{"compound": "CaLaRh2", "space_group": "P4/mmm", "system": "neutral La vacancy, 32-atom cell", "method": "DFT (PBEsol)", "mean density of states in a window of roughly ±0.4 eV centred on E_F [states/eV per atom]": 0.518}
{"compound": "HfTe3", "space_group": "P21/m", "system": "Sn substituting for Hf, 8.33% Sn", "method": "HSEsol", "mean density of states in a window of roughly ±0.4 eV centred on E_F [states/eV per atom]": 0.299}
{"compound": "Ni7Cu5", "space_group": "Pmm2, #25", "method": "HSE12s", "remark": "doubtful: the run may have ended in a false, metastable or unconverged electronic or spin state", "mean density of states in a window of roughly ±0.4 eV centred on E_F [states/eV per atom]": 0.268, "electron spin polarization in an energy window around E_F [%]": -8.24, "maximum local spin moment [Bohr magnetons]": 1.007}
{"compound": "Mg2NiGa8", "space_group": "Cmmm, #65", "system": "cadmium atom occupying a gallium lattice site (site 2 of 3), 1 out of 24", "method": "r²SCAN+SOC", "mean density of states in a window of roughly ±0.4 eV centred on E_F [states/eV per atom]": 0.332}
{"compound": "fluorite-type AuIn2", "system": "manganese atom occupying an indium lattice site, 1 out of 16", "method": "r2SCAN meta-GGA", "mean density of states in a window of roughly ±0.4 eV centred on E_F [states/eV per atom]": 0.323, "electron spin polarization in an energy window around E_F [%]": -2.58, "net spin magnetization integrated over the cell [Bohr magnetons]": 4.491, "maximum local spin moment [Bohr magnetons]": 4.479}
{"compound": "HfNb2VN4", "space_group": "P3m1", "system": "neutral N vacancy (next to 3 Hf and 3 Nb), 32-atom cell", "method": "HSE06 hybrid DFT", "mean density of states in a window of roughly ±0.4 eV centred on E_F [states/eV per atom]": 0.278}
{"compound": "Ti5Ni3", "space_group": "P4/mmm, #123", "system": "scandium atom occupying a titanium lattice site (14-fold site), 1 out of 20", "method": "BEEF-vdW", "mean density of states in a window of roughly ±0.4 eV centred on E_F [states/eV per atom]": 1.120}
{"compound": "Hf2TaS4Se2", "space_group": "P-1, #2", "method": "rev-vdW-DF2", "mean density of states in a window of roughly ±0.4 eV centred on E_F [states/eV per atom]": 0.305}
{"compound": "IrAl3", "space_group": "P63/mmc, #194", "method": "MS-B86bl", "mean density of states in a window of roughly ±0.4 eV centred on E_F [states/eV per atom]": 0.226}
{"compound": "Mo3SnS6Se2", "space_group": "P3m1, #156", "system": "germanium atom occupying a tin lattice site, 1 out of 4", "method": "HSE06 hybrid DFT", "remark": "doubtful: the average over energy may be far from the value at the Fermi level itself, and can even change the other way", "mean density of states in a window of roughly ±0.4 eV centred on E_F [states/eV per atom]": 0.028}
{"compound": "Ba2Mg17", "space_group": "R-3m, #166", "system": "neutral magnesium vacancy (10-fold site), 38-atom simulation cell", "method": "r²SCAN+SOC", "mean density of states in a window of roughly ±0.4 eV centred on E_F [states/eV per atom]": 0.512}
{"compound": "K2PdNiH6", "space_group": "P-3m1, #164", "system": "aluminum atom occupying a nickel lattice site, 1 out of 6", "method": "HISS", "mean density of states in a window of roughly ±0.4 eV centred on E_F [states/eV per atom]": 0.048, "electron spin polarization in an energy window around E_F [%]": -77.77}
{"compound": "BaRu4Sb12", "space_group": "Im-3", "system": "Ni substituting for Ru, 1 in 8", "method": "optPBE-vdW", "mean density of states in a window of roughly ±0.4 eV centred on E_F [states/eV per atom]": 0.437}
{"compound": "BaPt2As", "space_group": "Fddd, #70", "method": "DFT (PBEsol)", "mean density of states in a window of roughly ±0.4 eV centred on E_F [states/eV per atom]": 0.413}
{"compound": "TiMoGe4", "space_group": "Pmn21, #31", "method": "r2SCAN meta-GGA", "mean density of states in a window of roughly ±0.4 eV centred on E_F [states/eV per atom]": 0.524, "enthalpy of mixing ΔH_mix from the Pnma end members TiGe2 and MoGe2 [meV per atom]": 58.20}
{"compound": "Co21B6Ge2", "space_group": "Fm-3m, #225", "system": "copper atom occupying a cobalt lattice site (next to 12 Co), 1 out of 21", "method": "DFT (PBEsol)", "mean density of states in a window of roughly ±0.4 eV centred on E_F [states/eV per atom]": 1.032, "electron spin polarization in an energy window around E_F [%]": -37.45, "net spin magnetization integrated over the cell [Bohr magnetons]": 17.43, "maximum local spin moment [Bohr magnetons]": 1.175}